Al Σ5(210) grain boundary co-doped with Ge and Ni by PBE -> excess energy per unit grain boundary area 0.028 J m⁻², energy change on solute segregation -0.559 eV per solute, grain-boundary expansion eGB 1.07 Å
nickel palladium antimonide Ni3Pd2Sb6 in No. 156 by DFT-r2SCAN -> V/N 19.8 Å^3/atom
BaHP in No. 11 by r2SCAN+rVV10 -> net spin moment 0.00 μB per atom
potassium manganese oxide K3MnO4 in No. 121 by r2SCAN+U -> maximum local magnetic moment 1.57 Bohr magnetons, spontaneous magnetization 0.00 T, ferromagnetic stabilization energy relative to the lowest competing magnetic order -1 meV per magnetic atom